{"compound": "Y3Pd12Cu", "space_group": "P4/mmm", "method": "r2SCAN", "nearest-neighbour Pd–Cu distance [Å]": 2.70, "shortest Pd–Pd bond length [Å]": 2.70, "nearest-neighbour Y–Pd distance [Å]": 2.88}
{"compound": "Ba12SrAu6", "space_group": "Im-3", "method": "r2SCAN", "on-site magnetic moment m_Sr [μB]": 0.06}
{"compound": "Zr₂Pt₉Ge", "space_group": "P4/mmm", "method": "r2SCAN", "nearest-neighbour Pt–Ge distance [Å]": 2.81, "shortest Pt–Pt bond length [Å]": 2.81, "nearest-neighbour Zr–Pt distance [Å]": 2.82}
{"compound": "lacunar spinel GaMo₄S₈", "space_group": "F4̄3m", "method": "r2SCAN", "avg. Bader charge (Ga) [e]": 1.31, "avg. Bader charge (Mo) [e]": 1.28, "avg. Bader charge (S) [e]": -0.80}